{"compound": "Zn2SnGeO6", "space_group": "R3", "method": "rigid-ion Morse (force field)", "C44 [GPa]": 105.8, "ν_VRH": 0.279, "polycrystalline longitudinal sound velocity [km/s]": 7.228, "speed of sound (shear waves, polycrystal) [km/s]": 4.003, "Debye temperature (elastic) [K]": 611.9}
{"compound": "ordered TiGa0.25Al0.75", "space_group": "Pmmm", "system": "+1% biaxial strain in the (010) plane", "method": "DFT-PBE", "V/N [Å3/atom]": 16}
{"compound": "ordered PbS0.5Se0.5", "space_group": "R-3m", "method": "DFT-PBEsol", "remark": "without LO-TO splitting", "highest-frequency Γ mode without LO–TO splitting [cm-1]": 189}
{"compound": "Sc2GaN3", "space_group": "P-3m1", "system": "+2.4% biaxial strain in the (0001) plane", "method": "DFT-r2SCAN", "V/N [Å3/atom]": 11}
{"compound": "Sr3MnSi2O8", "space_group": "C2/c", "method": "PBE+U", "V/N [Å3/atom]": 14}
{"compound": "B2S2Te", "space_group": "I4_1md", "system": "at 1.5 GPa", "method": "DFT-PBEsol", "V/N [Å3/atom]": 16}
{"compound": "BiTaC2", "space_group": "P3m1", "method": "PBE+D3(BJ)", "formation enthalpy [eV atom⁻¹]": 0.8}
{"compound": "ZrSSe", "space_group": "P3m1", "method": "DFT (LDA)", "GH [GPa]": 27.34, "aggregate Young's modulus Y (VRH) [GPa]": 66.48, "C11 [GPa]": 128.2, "C12 [GPa]": 26.75, "C13 [GPa]": 9.12}